Simulation summary

Within PBEsol, a (001) film of ZrGe3 (about 10 Å thick) is found to have a work function φ of 4.31 eV.
Within r²SCAN, monoclinic Ti2TaAl9(100) (#12) (6.8 Å thick film) is found to have a work function φ of 4.39 eV.
Within optPBE-vdW, monoclinic La2PdIn2(110) (#12) (11.2 Å thick film) is found to have a work function φ of 3.16 eV.
Within PBEsol, substitutional As on the Se site (As_Se) in a sheet of GeSSe (dopant: As, 5.56%) (remark: doubtful) is found to have a work function φ of 3.95 eV.
Within LDA, rhombohedral BaPb3(0001) (#166) (22.6 Å thick film) is found to have a work function φ of 3.34 eV.
The (101) surface of Ta2Ge (I4/mcm) (8.0 Å film) was studied in r2SCAN+D3(BJ), where its work function φ equals 4.01 eV.
Within vdW-DF-C09, a (001)-cut slab of LuSn2 (roughly 8 angstroms thick) is found to have a work function φ of 3.79 eV.
Within vdW-DF-C09, the (100) surface of KAu3Sn3 (Pmmn) (7.0 Å film) is found to have a work function φ of 3.54 eV.
The (010) surface of Sc6SiS5 (C2/m) (16.5 Å film) was studied in EV93, where its work function φ equals 2.51 eV.
Within PBEsol, tetragonal LaFeCN(100) (#129) (3.6 Å thick film) is found to have a work function φ of 2.90 eV.
Within PBEsol, monoclinic Y6GeTe3Se2(010) (#12) (12.4 Å thick film) is found to have a work function φ of 2.95 eV.
Within HSE06, monoclinic Y6CSe3S2(010) (#12) (5.8 Å thick film) is found to have a work function φ of 2.61 eV.
Within HSE06, tetragonal AuCu(110) (#141) (12.0 Å thick film) is found to have a work function φ of 4.60 eV.
tetragonal Sr2MgIn2(100) (#127) (15.8 Å thick film) was studied in r²SCAN, where its work function φ equals 2.57 eV.
A (001)-cut slab of WMoIrAg (around 10 Å in thickness, indices relative to the ordered structure's axes, outermost Mo exchanged for Ru) was studied in HISS+SOC, where its work function φ equals 4.33 eV.
monoclinic SrAg3Ga2(100) (#12) (14.8 Å thick film) was studied in r²SCAN, where its work function φ equals 3.32 eV.
Within r²SCAN, the (010) surface of Au3Ag4 (Immm) (6.1 Å film) is found to have a work function φ of 4.58 eV.
tetragonal Mg4Pd5Au(101) (#123) (12.6 Å thick film) was studied in HISS, where its work function φ equals 3.80 eV.
tetragonal SrScIn(100) (#129) (12.3 Å thick film) was studied in PBEsol, where its work function φ equals 3.19 eV.
Within rev-vdW-DF2, tetragonal ZrTiPd(110) (#123) (9.0 Å thick film) is found to have a work function φ of 3.99 eV.
Within HSE06, tetragonal NbSn2(001) (#139) (18.5 Å thick film) is found to have a work function φ of 3.85 eV.
tetragonal CaYPt2(110) (#123) (12.2 Å thick film) was studied in HSE06, where its work function φ equals 3.10 eV.
hexagonal Zr6PdSe2(10-10) (#189) (19.3 Å thick film) was studied in r2SCAN+SOC, where its work function φ equals 3.62 eV.
Within LDA, the (110) surface of GaGe2Sb (I-42d) (6.3 Å film) (remark: doubtful) is found to have a work function φ of 4.66 eV.
tetragonal KMnSb(100) (#129) (9.1 Å thick film) was studied in r²SCAN (remark: not the ground state), where its work function φ equals 2.81 eV.
A sheet of ScSe5 (Cmcm) (2 layers) was studied in HSE06+D3(BJ) (remark: doubtful), where its work function φ equals 5.75 eV.
orthorhombic Ti2GaSi3(010) (#38) (5.3 Å thick film) was studied in rMS-RPBEl, where its work function φ equals 4.24 eV.
The (010) surface of Hf5Zr2N2 (C2/m) (8.8 Å film) was studied in r²SCAN, where its work function φ equals 3.46 eV.
A (101) film of WSi (about 11 Å thick) was studied in r²SCAN, where its work function φ equals 4.80 eV.
monoclinic TiTa2Nb6(001) (#12) (5.0 Å thick film) was studied in HSE06, where its work function φ equals 3.67 eV.
Within r²SCAN, a 2D sheet of rhombohedral NbSn2S6 (#148) (thickness of 2 layers) (remark: doubtful: the cells may differ in a second way, such as a distortion that only some of them made, so their differences needn't come from the stated change) is found to have a work function φ of 6.00 eV.
monoclinic Ti3Al7(110) (#12) (11.2 Å thick film) was studied in r²SCAN, where its work function φ equals 4.03 eV.